First-principles data

crystal & space group & case & method & result \\
\hline
CsUAuTe$_{3}$ & Cmcm & biaxial ε$_{∥}$ = +1.2%, (010) plane & DFT (PBEsol) & longest distance from Au to its first shell of neighbours 2.767 Å; strain normal to the (010) plane -1.235 % \\
Ni$_{4}$AuIn & C2/m & at a pressure of 7.5 GPa & r2SCAN meta-GGA & longest distance from Au to its first shell of neighbours 2.711 Å; change in volume -3.757 % \\